Simulation summary

We ran r2SCAN+D4 on CdPSeS2 (C2/m, #12) and found that its theoretical energy band gap is 2.04 eV.